Calculated properties

Compound	System	Method	Remark	Result
gaseous MnI(CO)2	name: dicarbonyliodomanganese	ωB97M-V//ωB97X-D3(BJ)	not checked against measurements	IP_vert 7.45 eV; adiabatic ionisation energy 6.92 eV
5-layer stack of MoS2 in AbA BcB CaC AbA BaB stacking	bottom-up stacking notation, uppercase anions	rev-vdW-DF2 with spin-orbit coupling	not checked against measurements	absolute Γ-point VBM position (referenced to the vacuum above) -5.575 eV; contribution of layer 1 from the bottom to the valence band maximum 1 %; contribution of layer 2 from the bottom to the valence band maximum 10 %; contribution of layer 3 from the bottom to the valence band maximum 35 %; contribution of layer 4 from the bottom to the valence band maximum 43 %; contribution of layer 5 from the bottom to the valence band maximum 11 %
Al2O3/SiO2 on Si(001)	model's 4 O atoms bonded to one Al and one Si in the amorphous Al2O3 in a stack	PBEsol on HSE06 geometries	atoms' shifts narrowly missed their lab check; one small model of the interface; includes this model's interface dipole	mean O 1s binding energy shift in the initial-state approximation with respect to the average line position within the amorphous SiO$_2$ on top of the channel -0.33 eV; lowest initial-state O 1s chemical shift referenced to the average binding energy in the interior of the amorphous SiO$_2$ on the upper channel surface -0.59 eV; maximum initial-state (IS) O 1s core-level binding-energy shift, with zero at the mean line inside the a-SiO$_2$ film on the top surface of the channel -0.11 eV
monoclinic hafnia	tin–carbon complex (Sn$_{Hf}$–C$_{O}$), charge +4, at a 3-fold site of O, C1 symmetry, local vibrational mode: the highest of 3, mainly a stretch of O-C	r2SCAN	its lab check passed, but had no case like this	harmonic wavenumber ν̃ 1515 1/cm; harmonic wavenumber ν̃ with the defect's carbon-12 atom replaced by carbon-13 1472 1/cm; ω$_{harm}$ (¹⁶O→¹⁸O, one O at 1.27 Å from defect C) 1498 1/cm